First-principles data

DFT (LDA) gives a (110) superlattice composed of the perovskites SrTiO₃ and SrHfO₃ (period of 3 + 1 cation planes, relaxed to zero stress) (remark: not checked against measurements) an excess energy over a mechanical mixture of 0.75 perovskite SrTiO₃ and 0.25 perovskite SrHfO₃ of 74.2 meV per formula unit.